Simulation summary

Ni4ZrB (P6/mmm, No. 191) by r²SCAN -> Zr-4d N(E_F) per eV per Zr atom 0.54, Ni-3d N(E_F) per eV per Ni atom 0.45, B-2p N(E_F) per eV per B atom 0.28
CaAl4O7 (C2/c) by r²SCAN -> C11 188 GPa, C12 80.3 GPa, C13 88.6 GPa, C22 212 GPa, C23 78.9 GPa, C33 215 GPa
Ni2Zr2Ge (C2/c, No. 15) by r²SCAN -> Zr-4d N(E_F) per eV per Zr atom 1.11, Ni-3d N(E_F) per eV per Ni atom 0.60, Ge-4s N(E_F) per eV per Ge atom 0.026, Ge-4p N(E_F) per eV per Ge atom 0.33
C5H7ClNO4PZn (P21/c) by r²SCAN+rVV10 -> E_f -0.81 eV per atom